DFT results

GdPaO4 (I41/amd); DFT-r2SCAN; cell volume per atom: 13.2 Å^3/atom